First-principles data

Formula; Symmetry; Method; Result
C10H10Br4Cl2CuN2; No. 15; r2SCAN+rVV10; "mean Bader charge (N) -1.36 e; mean Bader charge (H) 0.23 e; mean Bader charge (Cu) 0.78 e; mean Bader charge (C) 0.24 e; mean Bader charge (Br) -0.59 e; mean Bader charge (Cl) -0.18 e"
Li7(NH)3(NH2); Pna21; r2SCAN meta-GGA; "mean Bader charge (Li) 0.87 e; mean Bader charge (N) -1.83 e; mean Bader charge (H) 0.24 e"
LaYScZn; P4mm; r2SCAN meta-GGA; "mean Bader charge (La) -0.15 e; mean Bader charge (Y) 0.94 e; mean Bader charge (Sc) 0.94 e; mean Bader charge (Zn) -1.73 e"
Co2Ir; No. 8; r2SCAN meta-GGA; "mean Bader charge (Co) 0.27 e; mean Bader charge (Ir) -0.55 e"
La2CuGa; No. 123; r2SCAN meta-GGA; "mean Bader charge (La) 1.19 e; mean Bader charge (Cu) -1.14 e; mean Bader charge (Ga) -1.24 e"
NpCu2Ge2; No. 139; r2SCAN meta-GGA; "mean Bader charge (Np) 1.47 e; mean Bader charge (Cu) -0.14 e; mean Bader charge (Ge) -0.59 e"
Na2PtIr2S6; No. 12; r2SCAN meta-GGA; "mean Bader charge (Na) 0.87 e; mean Bader charge (Pt) 0.51 e; mean Bader charge (Ir) 0.60 e; mean Bader charge (S) -0.58 e"
C4H4BrCuO4PS; No. 14; r2SCAN+rVV10; "mean Bader charge (Cu) 1.28 e; mean Bader charge (H) 0.39 e; mean Bader charge (C) -0.28 e; mean Bader charge (P) 3.71 e; mean Bader charge (O) -1.41 e; mean Bader charge (S) 0.30 e"